[r²SCAN] Nb3Sn in P4/mmm, No. 123: D_calc = 8.46 g/cc, cohesive energy per atom = 5.60 eV atom⁻¹, D(E_F) = 0.811 per eV per atom; vs measured: Nb3Sn (Cr3Si type, Pm-3n): density 8.95 g/cm³
[r²SCAN] Lu2Be17 in R-3m, No. 166: D_calc = 4.49 g/cc, formation energy with respect to competing phases = 14 meV/atom, cohesive energy per atom = 4.03 eV atom⁻¹, D(E_F) = 0.18 per eV per atom